First-principles data

crystal	symmetry	functional	variation of reflectance R with polarisation at 633 nm [points]	imaginary part of the interband dielectric function averaged over 800–2500 nm	average C_abs/V of a small sphere in water (λ = 700–1350 nm) [μm² per μm³]	average C_abs/V of a small sphere in water (λ = 400–700 nm) [μm² per μm³]
rocksalt zirconium nitride	Fm3̄m	r2SCAN meta-GGA	0	0.488	0.5	70.2
Mg2IrAl	P63/mmc	r2SCAN meta-GGA	13	22.9	9.9	17.0